Relaxed structures from a DFT study of P on C's site next to Sc on Si's site in SiC (P63mc); 4H polytype, on the C site with 4 Si at 1.89 Å and the Si site with 4 C at 1.88 to 1.89 Å

They can include metastable forms, forms that only their symmetry keeps from distorting, and reference structures, such as a clean host or a free molecule. Many lattices were held, and may come from another functional. Learned potentials proposed many of the starting structures, and made any amorphous part.

A supercell with the defect (79 C, 1 P, 1 Sc and 79 Si atoms), relaxed in r2SCAN:
160
Lattice="-6.1558 10.6622 0 7.6948 -2.6655 -10.0772 -12.3116 -5.3311 0" pbc="T T T"
Si 1.507 -2.662 -10.076
Si -1.534 -2.634 -10.075
Si -3.082 -0.01 -10.076
P -10.772 2.667 -8.315
C -6.183 -5.287 -8.192
C -3.044 -5.279 -8.19
C -7.694 -2.664 -8.189
C -4.62 -2.663 -8.193
C 1.511 -2.661 -8.185
C 4.556 -2.666 -8.196
C -1.534 -2.638 -8.184
C -9.206 -0.042 -8.192
C -6.15 0 -8.191
C -3.077 -0.006 -8.184
C 0.002 0.008 -8.187
C 3.074 -0.001 -8.186
C -1.541 2.64 -8.185
C -7.63 2.671 -8.188
C -4.589 2.664 -8.189
C 1.541 2.666 -8.186
C -6.154 5.334 -8.189
C -3.084 5.327 -8.194
C -0.029 5.279 -8.196
Si -0.013 -3.552 -7.558
Si -6.171 -3.53 -7.556
Si -3.064 -3.518 -7.561
Si -7.68 -0.911 -7.556
Si -4.617 -0.891 -7.564
Si 1.53 -0.884 -7.553
Si 4.612 -0.888 -7.558
Si -6.112 1.778 -7.556
Si -3.073 1.766 -7.554
Si 0.005 1.773 -7.551
Si 3.08 1.778 -7.561
Si -7.685 4.449 -7.551
Si -4.618 4.44 -7.56
Si -1.56 4.408 -7.566
Si 1.54 4.441 -7.558
Si -3.12 7.106 -7.565
Si -4.614 -6.016 -7.507
Si -1.53 -0.874 -7.547
Si -9.055 1.681 -7.505
Si -0.179 7.005 -7.509
C -7.686 -6.225 -5.668
C -9.232 -3.552 -5.668
C -6.16 -3.55 -5.66
C -3.084 -3.548 -5.67
C -10.772 -0.876 -5.668
C -7.693 -0.891 -5.66
C -4.625 -0.893 -5.673
C -6.146 1.777 -5.66
C -3.078 1.774 -5.663
C -7.695 4.444 -5.656
C -4.619 4.441 -5.663
C -1.545 4.441 -5.675
C -6.162 7.107 -5.666
C -3.083 7.105 -5.675
C -1.534 -0.881 -5.644
C 1.534 -0.884 -5.649
C -12.339 1.761 -5.641
C -9.204 1.767 -5.638
C 0.003 1.775 -5.647
C -10.771 4.473 -5.64
Si -10.767 -2.651 -5.054
Si -1.548 -2.669 -5.051
Si -3.092 -0.005 -5.052
Si 3.09 -0.002 -5.055
Si -10.772 2.665 -5.065
Si -1.542 2.673 -5.053
Si -4.614 7.99 -5.054
Si -6.161 -5.322 -5.024
Si -7.696 -2.665 -5.032
Si -4.621 -2.664 -5.038
Si -9.227 -0.007 -5.024
Si -6.156 -0.001 -5.037
Si 0.002 0.004 -4.994
Si -7.676 2.671 -5.021
Si -4.611 2.666 -5.033
Si -9.224 5.343 -5.025
Si -6.154 5.333 -5.035
Si -3.08 5.33 -5.043
Si -0.007 5.318 -5.028
Si -1.553 7.997 -5.027
C -9.196 -5.34 -3.182
C -4.622 -2.669 -3.151
C -10.761 -2.629 -3.181
C -6.168 -0.001 -3.152
C -3.117 -0.012 -3.181
C -10.774 2.662 -3.169
C -1.546 2.696 -3.181
C -3.074 5.332 -3.158
C -7.722 7.971 -3.179
C -4.592 7.976 -3.182
C -7.696 -2.666 -3.144
C -12.314 -0.003 -3.146
C -9.233 0.007 -3.146
C -13.851 2.666 -3.146
C -7.688 2.671 -3.142
C -4.616 2.666 -3.145
C -12.303 5.33 -3.145
C -9.233 5.324 -3.146
C -6.152 5.332 -3.146
C 0.002 0.002 -3.049
Si -10.653 -4.374 -2.552
Si -1.654 0.95 -2.554
Si -6.157 8.755 -2.553
Si -7.673 -4.443 -2.509
Si -12.31 -1.778 -2.523
Si -9.223 -1.759 -2.508
Si -6.157 -1.776 -2.515
Si -3.083 -1.781 -2.526
Si -13.851 0.887 -2.517
Si -10.775 0.889 -2.522
Si -7.697 0.895 -2.514
Si -4.64 0.887 -2.513
Si -9.237 3.547 -2.521
Si -15.387 3.555 -2.523
Si -12.307 3.552 -2.521
Si -6.152 3.557 -2.51
Si -3.082 3.567 -2.514
Si -10.765 6.216 -2.515
Si -7.7 6.201 -2.51
Si -4.606 6.209 -2.515
C -10.499 -4.286 -0.719
Sc 0.004 0.002 -0.669
C -1.801 1.031 -0.721
C -6.16 8.585 -0.72
C -12.31 -1.786 -0.629
C -6.153 -1.773 -0.623
C -9.203 -1.719 -0.617
C -13.848 0.89 -0.625
C -10.78 0.888 -0.627
C -7.705 0.908 -0.624
C -4.679 0.885 -0.622
C -9.245 3.534 -0.627
C -15.39 3.56 -0.629
C -12.304 3.552 -0.625
C -6.158 3.557 -0.619
C -3.096 3.59 -0.623
C -13.784 6.218 -0.62
C -10.751 6.216 -0.624
C -7.721 6.166 -0.621
C -4.591 6.187 -0.623
C -9.232 8.885 -0.632
Si -7.687 -2.661 -0.003
Si -10.727 -2.628 -0.013
Si -15.387 0.001 0
Si -12.314 -0.004 -0.007
Si -3.132 0.013 -0.018
Si -13.848 2.668 -0.006
Si -7.695 2.672 -0.001
Si -4.623 2.666 -0.004
Si -1.574 2.691 -0.015
Si -12.277 5.33 -0.001
Si -9.238 5.301 0
Si -6.153 5.329 -0.002
Si -15.331 5.351 -0.012
Si -7.708 7.942 -0.018
Si -10.771 7.995 -0.007
Si -4.609 7.954 -0.015
